Simulation summary

Crystal, Symmetry, Theory, Electron effective mass along a direction 4° from [100] [m₀], Effective electron mass in the b direction [m₀], m_e* at 4° from the ab-plane normal [m₀]
HoI₃O₉, P2₁/c, DFT-r2SCAN, 1.3, 2.4, 5.3